crystal & space group & theory & lowest optical-branch frequency at the BZ center (negative for an imaginary mode) [cm-1] \\
\hline
WNbMo4 & P-3m1 & HISS & 178.8 \\
W3TaSe4Te4 & Pmm2 & rVV10 & 19.18 \\